According to PBEsol, the (11-20) surface of CoCuSi4 (R-3m, no. 166) (7.8 Å film) (remark: doubtful) has a density of states within about 0.2 eV of the Fermi energy of 0.326 states/eV per atom. At the PBEsol level, the (11-20) surface of RuPt (P-6m2, no. 187) (9.6 Å film) (remark: doubtful) shows a density of states within about 0.2 eV of the Fermi energy of 1.518 states/eV per atom. According to PBE, the (101) surface of beta-tin (I41/amd, no. 141) (22.7 Å film) has a density of states within about 0.2 eV of the Fermi energy of 0.501 states/eV per atom. At the LDA level, the (010) surface of AuCdSn8 (C222, no. 21) (11.8 Å film) (remark: doubtful) shows a density of states within about 0.2 eV of the Fermi energy of 0.428 states/eV per atom. At the PBE level, a thin (10-10)-oriented layer of AgTiGe (about 12 Å thick (on the ordered crystal's own axes), with Tl for the outermost Ag) shows a density of states within about 0.2 eV of the Fermi energy of 0.890 states/eV per atom, a spin polarisation near the Fermi level of -1.08 % and a largest local magnetic moment (spin contribution) of 0.082 Bohr magnetons. According to LDA, a 2D slab of ordered Hf0.5Zr0.5STe (Pm, no. 6) (2 layers) has a density of states within about 0.2 eV of the Fermi energy of 0.207 states/eV per atom. According to PBEsol, the (010) surface of TiMoSi2 (P21/m, no. 11) (4.0 Å film) has a density of states within about 0.2 eV of the Fermi energy of 0.732 states/eV per atom. According to r²SCAN+rVV10, the (001) surface of layered perovskite Sr2VO4 (12.6 Å film) has a density of states within about 0.2 eV of the Fermi energy of 0.335 states/eV per atom, a spin polarisation near the Fermi level of 97.97 % and a largest local magnetic moment (spin contribution) of 0.985 Bohr magnetons. According to PBE, the (010) surface of TiTaGe2 (Amm2) (4.5 Å film) has a density of states within about 0.2 eV of the Fermi energy of 1.054 states/eV per atom. At the PBE+D3(BJ) level, a 2D slab of ZrMoS4 (Pmmn, no. 59) (1 layer) shows a density of states within about 0.2 eV of the Fermi energy of 0.584 states/eV per atom. According to PBE, a thin (110)-oriented layer of VFe (about 10 Å thick, with Ti for the outermost V) (remark: doubtful) has a density of states within about 0.2 eV of the Fermi energy of 0.907 states/eV per atom, a spin polarisation near the Fermi level of 20.70 % and a largest local magnetic moment (spin contribution) of 0.629 Bohr magnetons. According to PBEsol, the (001) surface of Cu3Al2 (C2/m, no. 12) (5.2 Å film) has a density of states within about 0.2 eV of the Fermi energy of 0.337 states/eV per atom. At the WC level, ScTaGe4 (F222, no. 22) shows a density of states within about 0.2 eV of the Fermi energy of 0.343 states/eV per atom. At the LDA level, the (11-20) surface of PtCoO2 delafossite (7.0 Å film) shows a density of states within about 0.2 eV of the Fermi energy of 0.634 states/eV per atom, a spin polarisation near the Fermi level of -33.61 % and a largest local magnetic moment (spin contribution) of 1.490 Bohr magnetons. According to AM05, ordered Hf0.5Ti0.5Si (Pmn21, no. 31) has a density of states within about 0.2 eV of the Fermi energy of 0.279 states/eV per atom. At the LDA level, the (101) surface of cupric oxide (P42/mmc, no. 131) (10.0 Å film) shows a density of states within about 0.2 eV of the Fermi energy of 0.593 states/eV per atom.